DFT results

Within DFT-HSE06, cubic RbCdF₃ (space group No. 221) is found to have an electronic permittivity of 2.22, a refractive index of 1.49, a birefringence of 0.000, a reflectance below the gap of 0.039 and an electronic polarisability of 5.94 Å³ per formula unit. AsP₂O₇ (space group No. 1) was studied in DFT-HSE06, where its electronic permittivity equals 2.88, its refractive index equals 1.70, its birefringence equals 0.066, its reflectance below the gap equals 0.067 and its electronic polarisability equals 11.5 Å³ per formula unit. CdCl2-type MnCl₂ was studied in r2SCAN+U+rVV10 and HSE06, where its electronic permittivity equals 3.15, its ionic permittivity equals 3.38, its refractive index equals 1.77, its birefringence equals 0.139, its reflectance below the gap equals 0.078 and its electronic polarisability equals 6.83 Å³ per formula unit. Experiment gives MnCl2 (R-3m) a refractive index of 1.622 (scacchite, at 589 nm, along c). ZnNiSnO₄ (space group No. 74) was studied in r2SCAN+U and PBEsol+U, where its electronic permittivity equals 4.57, its ionic permittivity equals 5.52, its refractive index equals 2.14, its birefringence equals 0.066, its reflectance below the gap equals 0.131 and its electronic polarisability equals 10.3 Å³ per formula unit. Within DFT-r2SCAN, BaAl₂Ge₂O₈ feldspar is found to have an electronic permittivity of 2.69, an ionic permittivity of 4.86, a refractive index of 1.64, a birefringence of 0.016, a reflectance below the gap of 0.059 and an electronic polarisability of 17.0 Å³ per formula unit. wurtzite LaN (space group No. 186) was studied in DFT-r2SCAN, where its electronic permittivity equals 6.55, its ionic permittivity equals 10.9, its refractive index equals 2.56, its birefringence equals 0.031, its reflectance below the gap equals 0.192 and its electronic polarisability equals 6.79 Å³ per formula unit. AgPtF6 (space group P-1) was studied in r2SCAN and HSE06, where its electronic permittivity equals 3.70, its ionic permittivity equals 2.77, its refractive index equals 1.92, its birefringence equals 0.228, its reflectance below the gap equals 0.100 and its electronic polarisability equals 12.3 Å³ per formula unit. Within DFT-HSE06, CaMgZnF₆ (space group No. 163) is found to have an electronic permittivity of 2.04, a refractive index of 1.43, a birefringence of 0.016, a reflectance below the gap of 0.031 and an electronic polarisability of 7.00 Å³ per formula unit. Ag₃BO₃ (space group No. 167) was studied in DFT-HSE06, where its electronic permittivity equals 4.43, its refractive index equals 2.11, its birefringence equals 0.135, its reflectance below the gap equals 0.127 and its electronic polarisability equals 12.2 Å³ per formula unit. InCrF₆ (space group No. 148) was studied in r2SCAN+U and HSE06, where its electronic permittivity equals 2.33, its ionic permittivity equals 3.04, its refractive index equals 1.53, its birefringence equals 0.019, its reflectance below the gap equals 0.043 and its electronic polarisability equals 7.67 Å³ per formula unit. MgMn₅O₈ (space group No. 119) was studied in DFT-HSE06, where its electronic permittivity equals 4.41, its refractive index equals 2.10, its birefringence equals 0.268, its reflectance below the gap equals 0.126 and its electronic polarisability equals 19.8 Å³ per formula unit. Within DFT-HSE06, InCrO3 (space group R-3) is found to have an electronic permittivity of 4.57, a refractive index of 2.14, a birefringence of 0.042, a reflectance below the gap of 0.132 and an electronic polarisability of 7.28 Å³ per formula unit.